Simulation summary

According to r²SCAN, Ba2SrSeO6 (Fm-3m) has a bulk elastic modulus of 117 GPa.
At the r²SCAN level, PtYGe (No. 62) shows a bulk elastic modulus of 131 GPa.
At the r2SCAN+rVV10 level, Bi2OS2 (P4/nmm) shows a bulk elastic modulus of 72 GPa.
At the r2SCAN+rVV10 level, InZnPd (No. 62) shows a bulk elastic modulus of 113 GPa.
According to r2SCAN+rVV10, PdNd₂Sb₄ (No. 115) has a bulk elastic modulus of 73 GPa.
According to r²SCAN, TaZrSi (No. 139) has a bulk elastic modulus of 162 GPa.
At the r2SCAN+rVV10 level, rock-salt ZrC (Fm-3m) shows a bulk elastic modulus of 234 GPa. As measured, it has a bulk modulus of 220 GPa (single crystal, 298 K).
According to r²SCAN, NdPt2Si2 (P4/nmm) has a bulk elastic modulus of 161 GPa.
According to r2SCAN+rVV10, Nb₃SbTe₃ (No. 11) has a bulk elastic modulus of 67 GPa.
According to r²SCAN, LaN₂ (No. 15) has a bulk elastic modulus of 107 GPa.
At the r²SCAN level, IrK₃O₄ (No. 139) shows a bulk elastic modulus of 42 GPa.
According to r²SCAN, Al₈CoHf₂ (No. 123) has a bulk elastic modulus of 120 GPa.
According to DFT-LDA, V₅SiC₂ (No. 140) has a bulk elastic modulus of 273 GPa.
According to r²SCAN, Sn₈Pd₄₀ScY₇ (No. 139) has a bulk elastic modulus of 137 GPa.
At the r²SCAN level, Ti4InC2 (Cmcm) shows a bulk elastic modulus of 164 GPa.
According to r²SCAN, Zr5NbC6 (C2/m) has a bulk elastic modulus of 244 GPa.
At the r²SCAN level, Zr₁₂KTe₁₆ (No. 2) shows a bulk elastic modulus of 49 GPa.
At the r²SCAN level, W₈Ta₂Ti (No. 12) shows a bulk elastic modulus of 274 GPa.
At the r²SCAN level, Ga₈Rh₃Y₃ (No. 71) shows a bulk elastic modulus of 105 GPa.
At the r²SCAN level, CdGe₂O₅ (No. 2) shows a bulk elastic modulus of 139 GPa.
According to r²SCAN, Ti₂Ge (No. 139) has a bulk elastic modulus of 130 GPa.
According to r2SCAN+D4, Zr₂PCl₂ (No. 164) has a bulk elastic modulus of 35 GPa.
According to r²SCAN, InY₃N (No. 221) has a bulk elastic modulus of 92 GPa.
At the r2SCAN+U level, α-W₂GdKO₈ shows a bulk elastic modulus of 101 GPa.
According to r2SCAN+U, MnErO₃ (No. 62) has a bulk elastic modulus of 181 GPa.
At the r2SCAN+rVV10 level, WIn15Sb8P8 (C2) shows a bulk elastic modulus of 58 GPa.
At the r²SCAN level, Zr₂Gd₂N₃ (No. 12) shows a bulk elastic modulus of 152 GPa.
According to r2SCAN+rVV10, SnHgAs₂ (No. 122) has a bulk elastic modulus of 58 GPa.
At the r2SCAN+rVV10 level, Ta8W (I4/mmm) shows a bulk elastic modulus of 217 GPa.
According to r2SCAN+rVV10, IrCd₁₆Hg₇Se₁₆S₈ (No. 1) has a bulk elastic modulus of 57 GPa.
According to r²SCAN, FeSi-type ReSi has a bulk elastic modulus of 266 GPa.
At the r²SCAN level, Fe3Co3Sn2 (Pmmm) shows a bulk elastic modulus of 152 GPa.